First-principles data

- Sc8PtAu2 (C2/m): r2SCAN states at Fermi level with spin-orbit coupling 0.36 per eV per atom
- La2CuTiS5 (Cmc21): r2SCAN shifted to the HSE06 gap calculated onset above band gap 0.21 eV, onset of direct absorption at 10 per μm 1.92 eV, direct absorption at 589 nm 7.5 per μm, efficiency of an ideal solar cell 0.5 μm thick by direct absorption 26.5 %
- YPtZn2 (Cmcm): r2SCAN reflectance (450 nm) 51 %, reflectance (550 nm) 55 %, reflectance (633 nm) 61 %, reflectance (650 nm) 63 %
- NiRh3Pt4 (I4/mmm): r2SCAN unscreened plasma energy of free electrons 6.27 eV, least unscreened plasma energy over polarisations 5.81 eV, plasmonic quality −ε1/ε2 at 633 nm 0.86, sunlight absorbed by an opaque piece 21 %, daylight through a 10 nm film 14 %, width of hyperbolic range 0.00 eV
- NbNi6In (P4/mmm): r2SCAN electrons per atom (filled shells, In 5p) 2.5, band centre from the Fermi level (filled shells, In 5p) -4.18 eV
- Ca2PdPt3 (R-3m): r2SCAN elastic constant (C11) 234 GPa, elastic constant (C12) 102 GPa, elastic constant (C13) 87.0 GPa, elastic constant (C33) 217 GPa, elastic constant (C44) 50.1 GPa, elastic constant (C14) 11.3 GPa
- V2Ru2Ge (R-3m): r2SCAN volume 13.2 Å³ per atom
- Ca2Pt3AuSn4 (P-4m2): r2SCAN calculated band gap 0.00 eV
- LaScGa (Pnma): r2SCAN largest spin moment within a sphere 0.10 μB
- NiGeS (Pca2_1): r2SCAN mean Bader charge (Ni) 0.16 e, mean Bader charge (Ge) 0.53 e, mean Bader charge (S) -0.69 e
- RhPS4 (P-1): r2SCAN+rVV10 formation energy -0.37 eV per atom
- CeCo3B2 (P6/mmm): r2SCAN electrons per atom (filled shells, Ce 5d) 2.6, band centre from the Fermi level (filled shells, Ce 5d) -3.28 eV, electrons per atom (filled shells, Ce 4f) 1.1, band centre from the Fermi level (filled shells, Ce 4f) -1.16 eV, electrons per atom (filled shells, Co 3d) 7.8, band centre from the Fermi level (filled shells, Co 3d) -2.48 eV
- Ca2PdZn2 (Immm): r2SCAN formation energy -0.48 eV per atom
- Y3Pd2 (R-3): r2SCAN wavelength (dip in reflectance) 410 nm, reflectance (dip in reflectance) 34 %
- K4Ni3O6 (P1): HSE06 calculated band gap 2.10 eV
- Ti3PtO (Cmcm): r2SCAN mean Bader charge (Ti) 1.30 e, mean Bader charge (Pt) -2.37 e, mean Bader charge (O) -1.52 e
- Ca3Cu3Si (C2/m): r2SCAN permittivity at 633 nm (ε1) -7.7, permittivity at 633 nm (ε2) 10
- FrKMnBr4 (P2_1/m): r2SCAN+U+rVV10 hole mass (along b) 0.49 m_e, hole mass (along a) 9.4 m_e
- MoPd6Al (P4/mmm): r2SCAN field gradient Vzz (Al) 0.01 ×10²¹ V/m²
- GeNbS3 (Pnma): r2SCAN+rVV10 reflectance (450 nm) 22 %, reflectance (550 nm) 31 %, reflectance (633 nm) 31 %, reflectance (650 nm) 30 %
- CaTiPt2Ga2 (P-3m1): r2SCAN volume 18.5 Å³ per atom
- Gd2US5 (Pnma): r2SCAN formation energy -2.16 eV per atom
- InPSe3S (P1): r2SCAN+SOC r2SCAN gap with the coupling 1.96 eV
- Sc6MgRh5 (Immm): r2SCAN elastic constant (C44) 52.4 GPa, elastic constant (C55) 50.1 GPa, elastic constant (C66) 50.7 GPa